Calculations on a surface Ir atom (bonded to 9 Ir, and to S of the adsorbate; 0.1 Å above the adsorbate-free surface's top heavy atom; one of 3 alike) beside adsorbed atomic S on bare Ir(111) (coverage 0.98 per nm²) with RPBE ΔSCF on r2SCAN+rVV10 geometries yield a core-level Ir 4f7/2 binding energy (from the Fermi level, calibrated to one measured line) of 60.56 eV and a core-level Ir 4f7/2 binding-energy shift (relative to the substrate's own line) of -0.25 eV.